DFT results

When Zr2Se in Pnnm is calculated with r2SCAN, the net spin moment is 0.0 μB/atom.
When a (120) slab of YRhO3 in Pnma is calculated with r2SCAN, the surface energy is 1.9 J/m2.
We ran r2SCAN on TiCoGe in P-62m and found that its net spin moment is 0.0 μB/atom.
When MnIr5 in P2/m is calculated with r2SCAN, the mean atomic volume is 14 Å³ per atom.
We ran B3LYP on K23In(CN2)12 in P1 and found that its net spin moment is 0.0 μB/atom.
When a (12-38) slab of Sc2HfTaOs4 in R-3m is calculated with r2SCAN, the E_vac − EF is 3.8 eV.
When Re3As7 in Im-3m is calculated with r²SCAN+rVV10, the crystal density is 10.68 g/cm³, the E_hull (compound itself excluded from the hull) is 11 meV per atom, the cohesion energy is 4.59 eV/atom and the density of states at the Fermi level is 0.56 per eV per atom.
We ran r2SCAN on the (0001) surface of HgSi2O4 in R-3m and found that its ionization energy is 5.7 eV.